DFT results

TiCu$_{2}$Al [No. 123]
functional: DFT (r2SCAN)
lattice parameter a: 2.874 angstrom
c lattice constant: 6.564 angstrom
volumetric mass density: 6.186 g/cm^3
⟨d$_{NN}$⟩: 2.570 angstrom

Ti2TaAl [P4/mmm]
functional: mBEEF
D(E) averaged from about 0.2 eV below to about 0.2 eV above E$_{F}$: 0.976 states/eV per atom
average v$_{F}$: 3.612 10⁵ m/s